First-principles data

Formula, Symmetry, Method, Lowest optical phonon at the zone centre (negative if imaginary) [cm⁻¹]
Zr2TaN3, Immm, MACE-MPA-0 (machine-learned potential), -39.37